With r2SCAN, we obtain for In₂Zn₂Rh₃ [C2/m, #12] a mean Bader basin volume (Rh) of 18.2 Å³, a mean Bader basin volume (Zn) of 13.0 Å³ and a mean Bader basin volume (In) of 15.6 Å³.

Calculations on La2Rh4GaP3 [P-4m2] with r2SCAN yield a mean Bader basin volume (La) of 19.6 Å³, a mean Bader basin volume (Rh) of 17.6 Å³, a mean Bader basin volume (Ga) of 13.1 Å³ and a mean Bader basin volume (P) of 16.4 Å³.

With r2SCAN, we obtain for CuRu₅Y₆ [Immm, #71] a mean Bader basin volume (Y) of 14.7 Å³, a mean Bader basin volume (Ru) of 25.5 Å³ and a mean Bader basin volume (Cu) of 21.1 Å³.

Calculations on NiPd3Ga4 [R3] with r2SCAN yield a mean Bader basin volume (Ni) of 13.0 Å³, a mean Bader basin volume (Pd) of 16.8 Å³ and a mean Bader basin volume (Ga) of 12.5 Å³.

With r2SCAN, we obtain for V2MoFe [P4/mmm] a mean Bader basin volume (V) of 10.8 Å³, a mean Bader basin volume (Mo) of 17.5 Å³ and a mean Bader basin volume (Fe) of 15.0 Å³.

With r2SCAN, we obtain for Ti2ZnSn [I4/mmm] a mean Bader basin volume (Ti) of 12.8 Å³, a mean Bader basin volume (Zn) of 17.6 Å³ and a mean Bader basin volume (Sn) of 24.8 Å³.

With r2SCAN, we obtain for Fe₂Y₂Si₂C [C2/m, #12] a mean Bader basin volume (Y) of 14.6 Å³, a mean Bader basin volume (Fe) of 13.6 Å³, a mean Bader basin volume (Si) of 19.9 Å³ and a mean Bader basin volume (C) of 13.5 Å³.

Calculations on RhHfSi [Pnma, #62] with r2SCAN yield a mean Bader basin volume (Hf) of 13.3 Å³, a mean Bader basin volume (Rh) of 18.6 Å³ and a mean Bader basin volume (Si) of 14.9 Å³.

Calculations on C11H23FeN2SSi2 [P-1] with r2SCAN+rVV10 yield a mean Bader basin volume (N) of 15.9 Å³, a mean Bader basin volume (H) of 6.8 Å³, a mean Bader basin volume (Fe) of 11.3 Å³, a mean Bader basin volume (Si) of 4.2 Å³, a mean Bader basin volume (C) of 12.6 Å³ and a mean Bader basin volume (S) of 32.3 Å³.

With r2SCAN, we obtain for ScBiS₂ [R3̄m, #166] a mean Bader basin volume (Bi) of 33.6 Å³, a mean Bader basin volume (Sc) of 9.8 Å³ and a mean Bader basin volume (S) of 27.7 Å³.

Calculations on Au₂PdZr [Pmmn, #59] with r2SCAN yield a mean Bader basin volume (Zr) of 12.8 Å³, a mean Bader basin volume (Pd) of 17.4 Å³ and a mean Bader basin volume (Au) of 19.9 Å³.

With r2SCAN+U, we obtain for Co₂P₂O₇ [C2/c, #15] a mean Bader basin volume (Co) of 10.3 Å³, a mean Bader basin volume (P) of 2.7 Å³ and a mean Bader basin volume (O) of 14.0 Å³.